Computed values

Sr2YTcO6 (P2_1/c) by r2SCAN => atomic volume 13.8 Å³ per atom
Tl2PdF4 (C2/m) by r2SCAN => atomic volume 19.0 Å³ per atom
BiZn2SbO6 (R3) by r2SCAN => atomic volume 13.2 Å³ per atom
Y2HfAl9 (P4/mmm) by r2SCAN => atomic volume 18.3 Å³ per atom
YZnGe (P6_3/mmc) by r2SCAN => atomic volume 20.2 Å³ per atom
RbK2H3 (P-3m1) by r2SCAN => atomic volume 24.1 Å³ per atom
Ba2Pt2In (C2/c) by r2SCAN => atomic volume 27.6 Å³ per atom
K3In2Sb3 (Cmcm) by r2SCAN+rVV10 => atomic volume 34.3 Å³ per atom
TlAlSi3O8 (P-1) by r2SCAN => atomic volume 14.4 Å³ per atom
Y10In3As3 (P-62m) by r2SCAN => atomic volume 26.7 Å³ per atom
RbBaPuBr6 (P-31c) by r2SCAN+U => atomic volume 43.5 Å³ per atom
MnRhCuAu (I-4m2) by r2SCAN => atomic volume 14.3 Å³ per atom
CaPd4Bi12 (Im-3) by r2SCAN+rVV10 => atomic volume 28.4 Å³ per atom
RbMnThS4 (P-1) by r2SCAN+rVV10 => atomic volume 25.9 Å³ per atom
In3Te (Imma) by r2SCAN+rVV10 => atomic volume 28.4 Å³ per atom
Sc2ZnGa2 (P4/mbm) by r2SCAN => atomic volume 18.3 Å³ per atom